We ran DFT-HSE06 on ScYBa₃S₆(01-12) (R-3c) (outermost layer half a plane of BaY, subsurface S, from the bulk band edges) and found that its electron affinity is 1.0 eV. When Au₂BaSe₂(110) (I4₁/amd) (outermost layer half a plane of Au, subsurface BaSe₂, from the bulk band edges) is calculated with r²SCAN+rVV10, the electron affinity is 4.0 eV. We ran DFT-HSE06 on V₃AsTe₃(21-31) (P6₃/m) (outermost layer V, subsurface Te, from the bulk band edges) and found that its electron affinity is 4.9 eV. We ran DFT-HSE06 on anti-Ruddlesden–Popper Bi₂Ca₄O(110) (outermost layer half a plane of Ca, subsurface Ca₂Bi₂O, from the bulk band edges) and found that its electron affinity is 1.3 eV. When the (010) surface of AgMgInSe3 (Cm) (ending in AgMgInSe3 over AgMgInSe3, from the bulk band edges) is calculated with r²SCAN+rVV10, the electron affinity is 4.8 eV. We ran DFT-HSE06 on the (010) surface plane of litidionite (CuNaKSi₄O₁₀) (outermost layer O, subsurface O, from the bulk band edges) and found that its electron affinity is 1.8 eV. When CsTaP₂O₈(11-2) (C2/m) (outermost layer 2 O, subsurface O, from the bulk band edges) is calculated with DFT-r2SCAN, the electron affinity is 4.2 eV. When Mo₂ZnO₄(100) (Fd-3m) (outermost layer Mo₂O₄, subsurface Zn, from the bulk band edges) is calculated with DFT-HSE06, the electron affinity is 1.8 eV. We ran r²SCAN+rVV10 on ordered GeSe₀.₈₇₅S₀.₁₂₅(001) (P-1) (outermost layer 4 Ge, subsurface 4 Se, from the bulk band edges) and found that its electron affinity is 3.8 eV. We ran DFT-HSE06 on Rb₃CrO₆H₆(01-12) (R-3c) (outermost layer half a plane of Rb, subsurface H, from the bulk band edges) and found that its electron affinity is -0.2 eV. We ran DFT-HSE06 on BiMnO₅P(010) (P2₁/c) (outermost layer O, subsurface O, from the bulk band edges) and found that its electron affinity is 3.2 eV. We ran DFT-r2SCAN on ScCuOSe(101) (P4/nmm) (outermost layer Se, subsurface CuO, from the bulk band edges) and found that its electron affinity is 4.0 eV.